Calculated properties

compound & symmetry & theory & partial DOS of Cu 3d states at E$_{F}$ per eV and Cu atom & partial DOS of Ac 6d states at E$_{F}$ per eV and Ac atom & partial DOS of Ac 5f states at E$_{F}$ per eV and Ac atom & partial DOS of O 2p states at E$_{F}$ per eV and O atom \\
\hline
AcCuO3 & Pm-3m & r²SCAN & 0.11 & 0.001 & 0.002 & 0.068 \\